{"compound": "(110) surface of ZnF2", "system": "ligand transfer F* + SiHCl(CH3)2 → H* + SiFCl(CH3)2, which hands H to a top Zn atom (originally bonded to 5 F), surface area of 1.65 nm² per cell", "method": "ωB97M-V//r²SCAN+rVV10", "remark": "r2SCAN+rVV10 missed its lab check on barriers; a lower path may exist; the barrier may be largely the molecule's release from another site", "forward activation barrier starting from the adsorbed reactant [eV]": 1.27, "ETS relative to the separated reactants [eV]": 0.23, "backward barrier from the adsorbed product state [eV]": 1.37}